Simulation summary

Li2NiSn in F-43m was studied in r²SCAN, where its average C_abs/V of a small sphere in water (λ = 700–1350 nm) equals 5.9 μm² per μm³ and its average C_abs/V of a small sphere in water (λ = 400–700 nm) equals 34.6 μm² per μm³. Within a calculation of effective masses (r2SCAN on HSE06's structure, without spin-orbit coupling), SrInGaO4 in I-4 is found to have an average hole effective mass of 1.67 m₀, a DOS effective mass of electrons mde of 0.37 m₀, a m*e along the lightest axis of 0.36 m₀, a largest principal value of the conduction-band effective mass tensor of 0.39 m₀, an interband spacing to the next-higher band at the electron band edge of 3.65 eV and a density of states effective mass of holes mdh of 1.82 m₀. Within r²SCAN, K2Zn2O3 in P21/c (temperature: 300) is found to have a LTC in the direction of easiest heat flow at 300 K from the phonon Boltzmann equation at the r2SCAN level of 4.49 W m-1 K-1, a mean κ_lat at 300 K with no phonon–isotope scattering (r2SCAN phonon BTE) of 3.72 W m-1 K-1, an average frequency-normalised phonon broadening at 300 K at the r2SCAN level of 3.1 %, a relative coherence contribution to the lattice thermal conductivity at 300 K (r2SCAN) of 10 %, a proportion of heat-carrying phonon scattering due to four-phonon interactions in an r2SCAN BTE calculation at 300 K of 12 % and a r2SCAN BTE mean free path Λ50 at 50% thermal conductivity accumulation at 300 K of 21.2 nm. Within r2SCAN+U, Cs2NiVI6 in Fm-3m is found to have a maximum local magnetic moment of 2.82 μ_B, a volume magnetization μ0M of 0.15 T and an energy of the lowest non-ferromagnetic order relative to the ferromagnetic state of 15 meV per magnetic atom.